ωB97X-D3(BJ) predicts that an intermediate formed when NiCl2 undergoes gas-phase ligand exchange with Al(C2H5)3 to yield Ni(C2H5)Cl and Al(C2H5)2Cl (spin multiplicity 3, containing both old and new bonds) has a Al-Cl distance (bond that the reaction forms) of 2.24 Å and a Al-Cl Mayer bond order (bond that the reaction forms) of 0.78.

ωB97X-D3(BJ) gives the reactant complex of the gas-phase ligand exchange WO2Cl2 + Al(C2H5)3 → WO2(C2H5)Cl + Al(C2H5)2Cl (singlet) a Al-Cl distance (bond that the reaction forms) of 3.92 Å and a Al-Cl Mayer bond order (bond that the reaction forms) of 0.00.